* ScZr2V3N3 (P4/mmm, #123): r²SCAN net magnetic moment μ 0.03 μB/atom
* (100)-oriented RbW2O6 surface (Pmma, #51): r²SCAN adsorption energy of intact H2 (r²SCAN) -0.09 eV
* (001)-oriented BaPbCo2Fe2F12 surface (Cc, #9): r²SCAN (remark: may be polar) surface energy 0.47 J/m2
* TiVO4 (I41md, #109), start: r²SCAN+U: DFT (r2SCAN+U) band gap of the r2SCAN+U starting point for G0W0 0.73 eV
* BaSi3O7 (P21/c): HSE theoretical smallest direct band-gap energy Eg,dir 6.76 eV, theoretical E_gap with SO coupling 6.66 eV, mass per unit volume 3.30 g cm⁻³, formation energy with respect to competing phases 23 meV atom⁻¹
* ordered Mg0.8Cd0.2S (I-4, #82): r2SCAN+rVV10 mean atomic volume 22.9 A^3/atom
* Hf3InB5 (P-6m2): r²SCAN formation enthalpy -0.91 eV per atom
* Mg3HgB6O13 (R3m): HSE theoretical smallest direct band-gap energy Eg,dir 4.83 eV
* (10-10)-oriented TaC surface (P63/mmc, #194), slab: large: BEEF-vdW, on RPBE's structures BEEF-vdW oxygen adsorption energy E_ads -1.97 eV
* SrLaO2(O2) (Cm, #8): r²SCAN (remark: the magnetic order is undecided) site magnetic moment (max.) 0.31 μB, volume magnetization μ0M 0.12 T, energy change from FM to the most stable non-FM ordering 0.0 meV per magnetic atom
* Zn7CoSe8 (F-43m): r²SCAN G 30 GPa, modulus of elasticity 77 GPa
* BaTh2S4 (Cmcm, #63): r²SCAN mass per unit volume 6.23 g cm⁻³, formation energy with respect to competing phases 73 meV atom⁻¹, E_coh 5.89 eV per atom, DOS at the Fermi level 0.49 per eV per atom
* ordered Sr0.5Ca0.5O (I-42d, #122): r²SCAN mass per unit volume 3.39 g cm⁻³, formation energy with respect to competing phases 233 meV atom⁻¹, E_coh 5.25 eV per atom
* Cu6Ga6Te5Se7 (P1, #1): r2SCAN+rVV10 Eb (hydrogenic donor) 6.5 meV, aB* of a hydrogen-like donor 87.3 Å, static relative permittivity εr screening a point charge 12.7
* MnSi2 (Fddd, #70): r²SCAN mean atomic volume 11.6 A^3/atom
* BeGaAlO4 (Imma, #74): r²SCAN bulk modulus B0 217 GPa